When orthorhombic Ag2Au (Cmcm) is calculated with r²SCAN-L, the atomic volume is 18 Å³/atom.